Cl-doped amorphous Ga-Zn-O (one Cl_O, Ga:Zn = 1:5) (in place of an O atom that was bonded to four Zn atoms at 1.82, 2.05, 2.12 and 2.18 Å) was studied in HSE06 (relaxed in HSE06) (remark: a learned potential made the glass; not checked against measurements; one site in one model; one of its charges may have a lower form; includes a lasting rearrangement of the glass; in a larger cell the conduction band may take its electrons), where its transition level below conduction band (+1/-1) equals -0.66 eV.

Within DD-PBE0, N-doped amorphous In-Zn-O (one N_O, In:Zn = 5:1) (at the oxygen site whose three bonds to indium measured 2.05, 2.09 and 2.09 Å before defect formation) (remark: a learned potential made the glass; not checked against measurements, and a related check on crystals missed; a single hole may be bound too weakly; one site in one model; may include the glass's own relaxation; includes a lasting rearrangement of the glass) is found to have a transition level below conduction band (+1/0) of 0.23 eV, a transition level below conduction band (0/-1) of 0.98 eV, a transition level above valence band (+1/0) of 2.15 eV and a transition level above valence band (0/-1) of 1.40 eV.

(O2)_i in a-GaZnO (Ga:Zn = 2:1) (average over sites adjacent to voids) was studied in DD-PBE0 (remark: a learned potential made the glass; not checked against measurements, and a related check on crystals missed), where its transition level below conduction band (0/-2) equals 1.48 eV, its transition level below conduction band (0/-1) equals 1.55 eV and its transition level below conduction band (-1/-2) equals 1.41 eV.

N-doped amorphous Ga-Zn-O (one N_O, Ga:Zn = 5:1) (at the oxygen site whose three bonds to gallium measured 1.84, 1.88 and 1.90 Å before defect formation) was studied in DD-PBE0 (remark: a learned potential made the glass; not checked against measurements, and a related check on crystals missed; one site in one model), where its transition level below conduction band (+1/-1) equals 2.27 eV and its transition level above valence band (+1/-1) equals 2.43 eV.

Within DD-PBE0, N-doped amorphous Ga-Zn-O (one N_O, Ga:Zn = 1:2) (at an O site with original Ga–O bonds of 1.89 and 1.95 Å and Zn–O bonds of 2.09 and 2.15 Å) (remark: a learned potential made the glass; not checked against measurements, and a related check on crystals missed; one site in one model; may include the glass's own relaxation) is found to have a transition level below conduction band (+1/-1) of 1.44 eV and a transition level above valence band (+1/-1) of 2.57 eV.

F on O's site in amorphous In-Ga-Zn oxide (In:Ga:Zn = 1:1:2) (at an O site originally bonded to In at 2.04 Å, Zn at 2.07 Å, Zn at 2.10 Å, In at 2.17 Å) was studied in HISS (remark: a learned potential made the glass; not checked against measurements; one site in one model; one of its charges may have a lower form), where its transition level below conduction band (+1/-1) equals -0.06 eV.

a single F-for-O substitution in amorphous-phase InGaZnO4 (at an O position whose bonds measured 1.89 and 1.89 Å to Ga and 2.20 Å to In before the defect was introduced) was studied in DD-PBE0 (remark: a learned potential made the glass; not checked against measurements; one site in one model; one of its charges may have a lower form; includes a lasting rearrangement of the glass), where its transition level below conduction band (+1/-1) equals -0.37 eV.

H interstitial in an amorphous In-W mixed oxide (In:W = 5:1 by moles of metal) (simulation cell of 165 atoms, sample ID 1) was studied in r²SCAN (remark: a learned potential made the glass; not checked against measurements; the RPA puts such levels lower in energy), where its transition level below conduction band (+1/-1, between each charge's most stable site, counting only the hydride at -1) equals -0.85 eV and its transition level below conduction band (+1/-1, between each charge's most stable site) equals -0.34 eV.

Pt on Si's site in GeSi3 [P-4m2] (an ordered alloy, on the 1c site with 4 Si neighbours at a mean 2.36 Å) was studied in DD-RSH-CAM (remark: spin-orbit coupling matters here, and is left out; less sure for a partly filled d or f shell; this method missed its lab check), where its transition level below conduction band (0/-1) equals 0.18 eV.

Within DD-RSH-CAM, hydrogen substituting for selenium (HSe) in orthorhombic antimony(III) selenide [#62] (substitutional on Wyckoff letter c (multiplicity 4), antimony coordination number 3, mean neighbour distance 2.87 Å) (remark: this method missed its lab check) is found to have a transition level below conduction band (+1/-1) of 0.34 eV.

Interstitial Ni in 2H-MoS2 [P63/mmc] was studied in DD-RSH-CAM (remark: a lower state may be missing; less sure for a partly filled d or f shell; a charge may not be stable; this method missed its lab check), where its transition level below conduction band (+2/+1) equals 0.41 eV and its transition level below conduction band (+1/0) equals 0.22 eV.

O interstitial in an amorphous In-Zn mixed oxide (In:Zn = 1:3 by moles of metal) (site hosting a peroxide (O–O) dimer at q = 0, O neighbours Zn at 1.94, 2.08, 2.15 Å and O neighbours Zn at 1.99, 2.14, 2.29 Å) was studied in HSE (remark: a learned potential made the glass; not checked against measurements, and a related check on crystals missed; a single hole may be bound too weakly; one site in one model; includes a lasting rearrangement of the glass; a lower form of another sort isn't counted), where its transition level below conduction band (0/-1) equals -0.21 eV.